Computed values

Crystal & Symmetry & System & Theory & Remark & Result \\
\hline
fergusonite LuNbO₄ & C2/c, #15 & uniaxial strain ε = +2.4% along [100] & MACE-MPA-0+D3(BJ) (machine-learned potential) & - & strain energy per atom 3.353 meV per atom; tension-positive uniaxial stress 3.339 GPa \\
TiPt₂S₅Se & P3m1, #156 & - & r²SCAN+D3(BJ) & without LO-TO splitting & highest optical phonon frequency at Γ 355 cm⁻¹ \\
Ag₂HgSiSSe₃ & Cm, #8 & - & DFT (PBEsol) & - & bulk modulus K 50 GPa \\
Cs₂CaMnBr₆ & P3̄m1, #164 & - & DFT (PBEsol) & - & softest optical mode frequency at q = 0 (negative if unstable) 28.48 cm⁻¹ \\
Rb₂CdI₃Cl & Immm, #71 & - & SevenNet-l3i5 (machine-learned potential) & without LO-TO splitting & highest optical phonon frequency at Γ 167 cm⁻¹ \\
Fe₄BiAs & Imma, #74 & - & vdW-DF2 & - & magnetic moment per atom 1.7 μ_B/atom \\
bcc SF₆ & Im3̄m, #229 & - & EV93 & - & calculated electronic band gap 6.9 eV \\
Au2Al & C2/m & - & HSE06 hybrid DFT & - & mean atomic volume 17 Å3/atom \\
AuSn₂Sb & R3̄m, #166 & (0001) biaxial strain, ε = +1% & HSE06 hybrid DFT & - & softest optical mode frequency at q = 0 (negative if unstable) 61.63 cm⁻¹ \\
SrCaYAgSe₄ & P2/m, #10 & - & r2SCAN meta-GGA & - & average electron effective mass 0.45 mₑ \\
BaCuAuF₆ & C2, #5 & - & DFT (PBEsol) & - & softest optical mode frequency at q = 0 (negative if unstable) 55.96 cm⁻¹ \\
TiMoGe & I4/mmm & - & r²SCAN+SOC & - & density of states N(E) averaged over approximately EF ± 0.2 eV 0.618 states/eV per atom \\
half-Heusler NbIrSn & - & - & rSCAN & - & formation enthalpy -0.6 eV per atom \\
SiGe₃ & I4̄2d, #122 & - & GFN1-xTB (tight binding) & - & mean atomic volume 24 Å3/atom \\
CaZn₃O₄ & R3̄m, #166 & - & HSE06 hybrid DFT & - & calculated electronic band gap 3.3 eV \\
PdCu4Bi & F-43m & - & r2SCAN meta-GGA & - & formation enthalpy 0.1 eV per atom \\